{"formula": "InAl₂P₂Bi", "sg": "#156", "xc": "HSE06", "remark": "doubtful: it includes the strain energy of another functional's geometry", "ΔH_f [eV per atom]": -0.24}
{"formula": "K2TiO3", "sg": "Imm2", "xc": "HSE06+BSE", "binding energy E_b of the lowest-energy direct exciton [eV]": 1.649, "optical gap (lowest bright exciton) [eV]": 3.480, "BSE refractive index at 589 nm": 1.947}
{"formula": "Ag₃Al₂GaSe₆", "sg": "#5", "xc": "GGA-PBEsol", "hole effective mass (harmonic mean over directions) [mₑ]": 0.164, "polycrystalline shear modulus in the Voigt-Reuss-Hill approximation [GPa]": 17.95, "Young's modulus (Voigt–Reuss–Hill average) [GPa]": 49.07, "largest normal-mode wavenumber at the simulation cell's Brillouin-zone center [cm-1]": 368.3, "excess enthalpy over a mechanical mixture of P4̄m2 AgAlSe₂ and P4̄m2 AgGaSe₂ [meV atom⁻¹]": 1.171, "ν_VRH": 0.367}
{"formula": "CaSe₂", "sg": "#63", "xc": "r2SCAN+D3(BJ)", "volume [Å^3/atom]": 26.1}
{"formula": "silver cadmium iodide (Ag₂CdI₄)", "sg": "#121", "case": "+2.4% biaxial strain in the (100) plane, other dimensions held", "xc": "OFR2", "strain energy E_s [meV atom⁻¹]": 3.274, "mean in-plane stress (negative in compression) [GPa]": 0.706}
{"formula": "GaAl₅Sb₆", "sg": "#21", "xc": "r²SCAN", "density [g cm⁻³]": 4.395, "mean nearest-neighbour distance [Å]": 2.671, "lattice parameter a [Å]": 6.176, "cell parameter along the b axis [Å]": 18.53, "c-axis length [Å]": 6.177, "average Sb-site bond length (4 nearest neighbors) [Å]": 2.674}
{"formula": "NiIn₄Cu₂", "sg": "#139", "xc": "GGA-PBEsol", "ΔH_f [eV per atom]": 0.02}
{"formula": "WNb₆Pd", "sg": "#139", "xc": "AM05", "electronic DOS in a window of about ±0.2 eV centered on the Fermi energy [states/eV per atom]": 0.756}
{"formula": "MgPd₃Co₂", "sg": "#164", "xc": "PBEsol+SOC", "magnetization M [Bohr magnetons per atom]": 0.70}
{"formula": "Nb₃Mo₃CuAl", "sg": "#146", "xc": "r²SCAN", "lattice parameter a [Å]": 7.120, "c-axis length [Å]": 8.686, "density [g cm⁻³]": 8.583, "mean nearest-neighbour distance [Å]": 2.568}
{"formula": "yttrium fluoroselenide (YSeF)", "sg": "#12", "xc": "HSE06", "calculated electronic band gap [eV]": 2.60}
{"formula": "ZrMo₄VN₆", "sg": "#146", "xc": "r²SCAN", "electronic DOS in a window of about ±0.4 eV centered on the Fermi energy [states/eV per atom]": 0.577}
{"formula": "WAlO₄", "sg": "#65", "case": "-4.5% uniaxial strain along [001]", "xc": "PET-OMat-S (machine-learned potential)", "remark": "doubtful: it relaxed to a cell whose proportions differ from the given one's by over 8%", "strain energy E_s [meV atom⁻¹]": 12.64, "longitudinal stress in uniaxial tension (+) or compression (−) [GPa]": -8.448}
{"formula": "HfTiZrPd", "sg": "P4mm", "xc": "GGA-PBEsol", "resistivity ρ at 300 K [μΩ-cm]": 37.3}
{"formula": "CoNi₂Ge₃", "sg": "#123", "xc": "r²SCAN", "magnetization M [Bohr magnetons per atom]": 0.17}
{"formula": "SrPbO2", "sg": "Pmc21", "xc": "SevenNet-l3i5 (machine-learned potential)", "remark": "doubtful: it includes the strain energy of another functional's geometry", "excess enthalpy over a mechanical mixture of Pbcm PbO and Pbcm SrO [meV atom⁻¹]": 20.57}
{"formula": "Ti₂Si₃", "sg": "#194", "xc": "r²SCAN", "calculated electronic band gap [eV]": 0.00}
{"formula": "SnSiGe₃O₉", "sg": "#5", "xc": "HISS", "remark": "doubtful: the cell and its end members may not have kept one structure", "excess enthalpy over a mechanical mixture of C2 SnGe₄O₉ and C2 SnSi₄O₉ [meV atom⁻¹]": 25.88}
{"formula": "PbCd₂ZnSe₄", "sg": "#6", "case": "-1.2% biaxial strain in the (001) plane", "xc": "r²SCAN", "strain energy E_s [meV atom⁻¹]": 1.467, "mean in-plane stress (negative in compression) [GPa]": -0.703}
{"formula": "NiNbTe", "sg": "#156", "xc": "rVV10", "density [g cm⁻³]": 8.027, "mean nearest-neighbour distance [Å]": 2.549, "lattice parameter a [Å]": 4.087, "c-axis length [Å]": 3.993, "average Nb-site bond length (3 nearest neighbors) [Å]": 2.468}
{"formula": "MnSiO3", "sg": "R-3", "case": "-0.8% biaxial strain in the (0001) plane", "xc": "rigid-ion Morse (force field)", "remark": "without LO-TO splitting", "maximum zone-center phonon frequency (no LO-TO splitting) [cm-1]": 909}
{"formula": "CsRb₃Na₄Se₂Te₂", "sg": "#107", "xc": "LDA", "remark": "doubtful: it includes the strain energy of another functional's geometry", "ΔH_f [eV per atom]": -1.06}
{"formula": "ordered Al₀.₅In₀.₅Ni", "sg": "#194", "xc": "HSE06", "electronic DOS in a window of about ±0.2 eV centered on the Fermi energy [states/eV per atom]": 0.309}
{"formula": "SnHgSe₂", "sg": "#59", "xc": "rVV10", "volume [Å^3/atom]": 29.2}